Calculated properties

1. BN (space group #216), oxygen replacing nitrogen (ON), q = +1: r2SCAN meta-GGA separation between the oxygen atom and each of its 4 nearest boron atoms 1.65 Å, stretching force constant between oxygen and each of its 4 nearest boron atoms -1.3 eV/Å²